Simulation summary

amorphous In-Ga oxide (In:Ga = 1:5), Ga atom (with a share of the trapped electrons; neighbours O at 1.84, 1.88 and 1.91 Å; nearest metal In at 2.62 Å; 2.62 Å from the defect) at an O vacancy holding one H (charge -1; as H on metal; the missing O was bonded to 3 Ga; nearest metals Ga at 1.8 Å, Ga at 1.8 Å, Ga at 2.6 Å, Ga at 3.4 Å and Ga at 3.5 Å) by HSE06 ΔSCF on r2SCAN geometries (remark: not checked against measurements; a learned potential made the glass; metals trap two of the electrons, and in HSE06 such forms are almost never as stable as charge +1; includes a lasting rearrangement of the glass; without the cell's charged background, about 0.2 eV higher per unit of positive charge) → Ga 2p core-level binding energy shift relative to the Ga average in the defect-free film -0.28 eV
Si(111), each top Si atom capped by one F, after adsorption of 3.5 F nm⁻², simulation cell with a 1.15 nm² cross-section parallel to the surface by RPBE//r2SCAN+rVV10 (remark: a rebuilt layer, which a real surface needn't reach; r2SCAN+rVV10 missed its lab check on level shifts) → E_vac(modified) − E_vac(unmodified), each relative to the potential deep in the slab -0.28 eV
wurtzite ZnO (space group P63mc), Ir on Zn's site, charge +2, spin 1/2, about Cs symmetry, nucleus: O with 4 Zn at 1.94 to 1.98 Å, 3.93 Å from the atom with the most spin by DD-PBE0 on HSE06 geometries (remark: sensitive to the k-mesh) → nuclear quadrupole coupling constant of ¹⁷O 0.35 MHz, local spin population from Voronoi analysis 0.005 electrons
the gas-phase protolysis SiH2Cl2 + PH3 → PH2SiH2Cl + HCl by PBE0-D3(BJ)//ωB97X-D3(BJ) → ΔH of reaction at 298 K 65.5 kJ/mol
single F atom inserted into amorphous Ti42Si8N50, mean across supercells, equilibrium occupancy θ = 0.5 at the most stable site, ideal F2 gas by RPBE on rescaled r2SCAN geometries (remark: not checked against measurements; a most stable site has a host atom moved to another place, and a lower one may have been missed; a learned potential made the glass) → decimal logarithm of the gas-phase pressure in bar at 25 °C -132.3, decimal logarithm of the gas-phase pressure in bar at 100 °C -104.0, decimal logarithm of the gas-phase pressure in bar at 400 °C -54.0
baddeleyite-type hafnium oxide, pair made of an O vacancy and Sr at the Hf position, O sublattice position coordinated by 3 Hf atoms, mean separation 2.08 Å, total spin magnetization 0 μB (charge state 0), 1 μB (charge state -1) by HISS (remark: from an extrapolated curve; such barriers missed their lab check, and real ones can be far lower) → classical thermal barrier for electron capture from the 1D configuration-coordinate model, starting charge state 0 0.00 eV
trigonal tellurium, Co interstitial by r2SCAN+rVV10 with HSE06 band edges (remark: an unsure finite-size correction; a lower state may be missing; spin-orbit coupling matters here, and is left out; less sure for a partly filled d or f shell; this method missed its lab check) → (+/0) donor level above the valence band 0.54 eV, (+/0) donor level below the conduction band 0.07 eV
In2O3 (Ia-3) with Br on 4.17% of the O sites (1.9×10²¹ cm⁻³), periodic array of neutral dopants, at the undoped r2SCAN lattice, no spin-orbit coupling by TASK on r2SCAN geometries (remark: not checked against measurements) → Fermi level position with respect to the conduction band edge (EF − Ec) 1.594 eV